First-principles data

Crystal, Space group, System, Functional, Computed electronic band gap [eV]
ordered In0.6Al0.4As, R3m, uniaxial [0001] strain of +1.5%, evGW0@r2SCAN, 0.96